r²SCAN run on monoclinic HfO₂ (011) twin boundary, La on Hf site, substituting for Hf 2.2 Å from the boundary plane, charge -1, one solute atom per 1.13 nm² (remark: not checked against measurements; no finite-size charge correction; the two grains differ in potential) finished: E_seg vs. substitutional solute in bulk HfO₂ (E_seg < 0: segregation favored) = -0.87 eV